Simulation summary

formula  symmetry  system  functional  volume [Å³/atom]
AlZr<sub>2</sub>N  R-3m  -  PBEsol  16.1
GaAl2P3  I-4m2  +2.4% uniaxial strain along [001]  r2SCAN  20.6
AlHgTeI  P3m1  -  HSE06  39.9
InTi<sub>2</sub>NbB  P4/mmm  -  r2SCAN+SOC  16.4